[PBE0-D3(BJ)//ωB97X-D3(BJ)] the gas-phase ion-pair formation e⁻ + OCH3 → HCHO⁺ + H⁻ + e⁻, parent molecule: methoxy radical (remark: not checked against measurements): thermodynamic threshold energy at 0 K = 11.15 eV
[r2SCAN+rVV10//rev-vdW-DF2] SiI3N(CH3)2* → SiI2N(CH3)2* + I* on Si-terminated TiSi(210) (b < c < a) (remark: not checked against measurements): reaction energy with each species adsorbed separately = -1.67 eV
[LAK on r2SCAN geometries] amorphous Ga-Zn oxide (Ga:Zn = 1:2), Zn atom (neighbours O at 1.89, 1.96 and 2.03 Å; nearest metal Zn at 2.86 Å; 1.92 Å from the defect) at an O vacancy (charge +1; the missing O was bonded to 1 Ga and 3 Zn; nearest metals Zn at 1.6 Å, Zn at 1.9 Å, Zn at 2.2 Å, Ga at 3.2 Å and Zn at 3.2 Å) (remark: a learned potential made the glass; this form is never the stable one in HSE06): s-projected atomic spin population (PAW sphere) = 0.032 electrons, p-projected spin density integrated over the atomic PAW sphere = 0.040 electrons, local d spin magnetization in the PAW sphere = 0.013 electrons
[PBEsol ΔSCF on r2SCAN+rVV10 geometries] (101) surface of α-cristobalite SiO2 with a single-silanol density of 4.9 nm⁻², C atom (in C6H19HfN4; bonded to 3 H and C; one of 2 alike) of the adsorbed product of the step O-Hf(NEtMe)3* + N2H4 → O-Hf(NEtMe)2(NHNH2)* + HNEtMe (earlier: Hf(NEtMe)4 binds at O-H and loses NEtMe as HNEtMe), adsorbate coverage of 0.61 per nm² (remark: not checked against measurements; the product may have lower forms): C 1s BE shift referenced to C attached to 3 H and one C in TEMAHf vapor = -0.17 eV
[r²SCAN] TaC in Fm-3m, F migration by the interstitial mechanism, at rest F takes a site of C and pushes that atom out (remark: not checked against measurements): classical energy barrier to three-dimensional migration (no ZPE) = 1.22 eV, ZPE-corrected migration barrier for 3D diffusion = 1.23 eV
[B3LYP-D4/C-PCM with no outer waters] [MoO2(O2)(OH)]⁻ anion in water, roughly trigonal bipyramidal, singlet, ligand bound by 2 O; ligand, in any protonation state: peroxide: highest harmonic vibrational frequency = 3786 cm^-1
[r²SCAN] α-SnO in P4/nmm, vacancy of O next to a vacancy of O, charge 0 (remark: the vacancy's electrons may be shared out unevenly): average partial charge from Bader analysis of 2 oxygen atoms 4.9 Å away from the defect center = -1.31 e
[r²SCAN] a-InGaZnO4 at a low density of 5.53 g/cm³, Zn atom (bonded to 4 O; 3.68 Å from the defect) at an O vacancy holding two H (charge +2; as one H on metal and a hydroxyl; the missing O was bonded to 2 In and 2 Zn; nearest metals In at 1.9 Å, In at 2.1 Å, Zn at 2.4 Å, Zn at 3.1 Å and Ga at 3.6 Å) (remark: such values missed their lab check; a learned potential made the glass): ⁶⁷Zn NQCC (C_Q) = 40.7 MHz, quadrupolar asymmetry parameter ηQ = 0.17
[RPBE on rescaled r2SCAN geometries] RuSi in No. 221, free-standing 0.62 nm thick (110) film, d = 3 ML, current parallel to [001], T = 300 K (remark: not checked against measurements): ballistic conductance per unit width = 7.70 G₀/nm, ballistic conductance normalised to cross-sectional area = 0.954 ×10¹⁵ S/m², ratio of ballistic conductance per cross-sectional area to that of the bulk = 2.15, conductivity ratio σ/σ_bulk assuming equal, constant relaxation times = 1.16
[r2SCAN on r2SCAN+rVV10 geometries] bare InP (110) substrate, surface P atom (bonded to 3 In, and to Hf of the adsorbate; 0.4 Å below the adsorbate-free surface's top heavy atom) beside intact adsorbed HfCl4, adsorbate coverage of 0.68 per nm²: Bader charge on P in the ground state = -1.08 e, final-state Bader charge of P, including the core-hole charge = -1.03 e
[RPBE ΔSCF on r2SCAN+rVV10 geometries] bare C54-TiSi2(001), surface Ti atom (bonded to 7 Si, and to N of the adsorbate; 0.1 Å below the adsorbate-free surface's top heavy atom) beside intact adsorbed N2, coverage 0.64 per nm² (remark: its lab check passed, but had no case like this; the thin slab distorts; the surface is metastable, as it has a lower form; a bond of the surface opens): Ti 2p3/2 core-level shift with respect to the substrate line = 0.35 eV
[r²SCAN] Au in No. 225, W on Au's site at the top of the slip by 1/6[11-2] on (111): net atomic charge of W from Bader analysis, site nearest the fault plane = 1.18 e, shortest interatomic distance from W at the site adjacent to the fault plane (closest site) = 2.802 Å, Bader charge on W in the bulk-like region far from the fault = 1.18 e, distance between W and its closest neighboring atom, far from the fault = 2.863 Å, defect relaxation volume away from the fault, in the bulk-like region = -1.3 Å^3
[r²SCAN] θ-TaN in No. 187, Ag at the Ta position (Ag_Ta) (remark: not checked against measurements): V_rel = 2.5 Å^3, rate of change of formation energy with (001) in-plane biaxial tensile strain = -183 meV/%, formation energy change per unit tensile strain under [100] uniaxial stress = -65 meV/%
[CCSD(T)//ωB97X-D3(BJ)] appearance of Br⁺ from gaseous FeBr2(CO) under electron impact (co-products: FeBr(CO) + 2 e⁻) (remark: not checked against measurements): thermodynamic threshold energy at 0 K = 14.67 eV
[RPBE//rev-vdW-DF2] Mo(PF3)6(ads) on Si-terminated MoSi2(112), tetragonal phase (remark: the same calculation in rev-vdW-DF2 missed its lab check): ΔE_ads (negative for stable adsorption) = 0.34 eV, formation energy ΔEf with respect to solid molybdenum and gaseous HF, PH3 and H2 = -7.60 eV
[LC-ωPBE-D3(BJ)/SMD//B3LYP-D4] reaction of InF2(H2O)–OIn(OH)2(H2O) (model compound for In2O3) with HF and the H3O⁺ ion that cleaves the In–O linkage in water, 3 extra explicit H2O, [preassociated etchant] = 1 M, via initial coordination of the entering group to the metal (remark: this method missed its lab check; rough, as its top isn't a saddle; the metal has fewer neighbors than in many solids, so may react far more easily than its film; the metal may hold too few waters; ωB97M-V's barriers on metals are below measured ones; forms with a further bridge, which can be much lower, were left out): Gibbs free energy of activation ΔG‡ at 25 °C for the greatest climb from the reactants or any previously reached minimum = 59.8 kJ/mol, log10 of the pseudo-first-order Eyring rate constant per bond in s⁻¹ at 25 °C and 1 mol/L preassociated etchant = 2.3
[PBEsol ΔSCF on r2SCAN+rVV10 geometries] bare CoSi2(111), ending in a Si-Co-Si trilayer, surface Si atom (bonded to 3 Co and 2 Si, and to Cl of the adsorbate; level with the adsorbate-free surface's top heavy atom) beside reacted InCl3 (split into Cl2In (on Co and Si) and Cl (on Co and Si)), coverage 0.91 per nm² (remark: its lab check passed, but had no case like this; other products may be lower): silicon 2p3/2 electron binding energy below the Fermi level after calibration against a single experimental peak = 99.82 eV, Si 2p3/2 core-level shift with respect to the substrate line = 0.24 eV
[r2SCAN+rVV10] one Ti adatom on unpassivated Si(100) with buckled Si–Si dimers in a p(2×2) arrangement: dTS(ad–Si), shortest, lowest-barrier hop = 2.48 Å, transition-state height above the clean surface's topmost atom, for the lowest-barrier hop = 1.22 Å, Bader charge in the transition state (TS) of the easiest hop = 0.99 e, absolute Hirshfeld spin moment of the adatom at the saddle point of the easiest hop = 1.84 Bohr magnetons
[binary-encounter-Bethe (BEB) theory on Hartree-Fock orbitals with an ωB97M-V threshold] gaseous WOF4, name: tetrafluorooxotungsten (remark: not checked against measurements; Hartree-Fock's electronic state may differ from DFT's): total ionization cross section at an incident electron energy of 200 eV = 7.57 Å², total ionization cross section at an incident electron energy of 500 eV = 5.11 Å², total ionization cross section at an incident electron energy of 1000 eV = 3.28 Å²
[r2SCAN on HSE06 geometries] wurtzite GaN in No. 186, Ga vacancy (V_Ga), charge -2, spin 1/2, about Cs symmetry, nucleus: Ga with 4 N at 1.92 to 1.96 Å, 1.92 Å from the atom with the most spin, mean of 2 alike (remark: the isotropic part lacks core polarization; in a test radical the isotropic part was over 25% off the all-electron value): ⁶⁹Ga isotropic hyperfine coupling = -102 MHz, axial hyperfine coupling constant b of ⁶⁹Ga (with A∥ = a + 2b) = 1.12 MHz
[ωB97M-V without VV10//ωB97X-D3(BJ)] gaseous SnBr3, name: tin tribromide: total dipole moment = 1.64 D
[rev-vdW-DF2 with spin-orbit coupling] 4-layer stack of H-MoTe2 in AbA CaC AcA CaC stacking, stacking sequence read from the bottom up, capital letters denote anions (remark: not checked against measurements): CBM weight on layer 1 from the bottom = 7 %, CBM weight on layer 2 from the bottom = 31 %, CBM weight on layer 3 from the bottom = 43 %, CBM weight on layer 4 from the bottom = 19 %
[ωB97M-V//ωB97X-D3(BJ)] gaseous TiH3⁻, triplet, anion of: titanium trihydride (remark: the singlet is spin-contaminated, so the true gap is probably about twice this): ΔE(triplet → singlet) excluding zero-point energy = 0.32 eV
[scalar-relativistic r2SCAN] an isolated pair of neutral H and Al atoms, lowest electronic state found, classical scattering by the repulsive part of the potential, Al striking H at rest, by laboratory energy (remark: not checked against measurements): nuclear stopping cross section at 2777 eV = 124 eV Å², nuclear stopping cross section at 8330 eV = 130 eV Å², nuclear stopping cross section at 27767 eV = 122 eV Å²
[HISS] substitutional Sb at a Si dangling-bond site back-bonded to three N atoms near the SiO2/Si3N4 interface, 2.0 Å deep in a-Si3N4, measured from interface 1 (remark: one site in one model; a metastable level in HSE06; the defect moves or rebonds away from this site; the same calculation in HSE06 missed its lab check): trap energy ET − EV for the -1/-2 transition, with respect to the a-Si3N4 valence band = 3.58 eV
[r2SCAN on HSE06 geometries] monoclinic HfO2, Mn at the Hf position (Mn_Hf), charge +1, spin 2, about C1 symmetry, nucleus: O with 3 Hf at 2.14 to 2.19 Å, 2.87 Å from the atom with the most spin (remark: the ground state is unsure; in a test radical the isotropic part was over 25% off the all-electron value): isotropic ¹⁷O hyperfine constant A_iso = -21.7 MHz, anisotropic ¹⁷O hyperfine coupling constant b (A∥ = a + 2b) = -26.3 MHz
[rev-vdW-DF2] reaction Hf(N(CH3)2)* → Hf(CH3NCH2)* + H* on Hf/N-terminated HfN(100) (remark: this method missed its lab check; the program warned about an electronic state; the barrier may be too low, as DFT didn't follow the whole path): activation energy from the adsorbed reactant = 0.52 eV
[r2SCAN+rVV10 with PBEsol's Born charges and ε∞] anatase polymorph of TiO2 with substitution of 1 Ti by Sc and 1 O by F in every 16 formula units, lowest arrangement found, stress-free, space group Pmm2, the ideal anatase cell's axes a ≤ b, single domain at 0 K and fixed strain (remark: this method missed its lab check): isotropic average of the static dielectric tensor = 48.0, static relative permittivity along the a axis = 52.1, static dielectric constant along b = 66.5, εc(0) = 25.5
[HSE] Ge dangling bond back-bonded to three Ge atoms near the GeO2/Ge(001) interface, distance from interface 2 into the Ge: 1.4 Å (remark: one site in one model; this method failed its lab check on Si and SiC): effective Hubbard correlation energy U of the defect at charge 0 = 0.43 eV
[r2SCAN-D4//ωB97X-D3(BJ)] gas-phase DEA channel Ru(CO)3(PF3) + e⁻ → Ru(CO)2(PF3)⁻ + CO (remark: not checked against measurements): thermodynamic threshold energy at 0 K = -0.26 eV
[r2SCAN ΔSCF on r2SCAN+rVV10 geometries] β-Si3N4(0001) surface with 6.0 NH2 and 6.0 NH groups per nm², Cl atom (in Cl4W; bonded to W; one of 4 alike) of the adsorbed product of the step N-H* + WCl5 → N-WCl4* + HCl, adsorbate coverage of 0.67 per nm² (remark: its lab check passed, but had no case like this; the product may have lower forms): chlorine 2p3/2 ionisation energy referred to the adsorbate-free surface's vacuum level after calibration against a single measured line = 202.00 eV
[TASK] an O vacancy near the interface of monoclinic HfO2(001) on amorphous SiO2, 3.5 Å into the monoclinic HfO2 from interface 2, at a site bonded to 3 Hf (remark: one site in one model; a nearby site is lower; a lower state of another sort isn't counted; the same calculation in HSE06 missed its lab check): effective Hubbard correlation energy U of the defect at charge 0 = 1.27 eV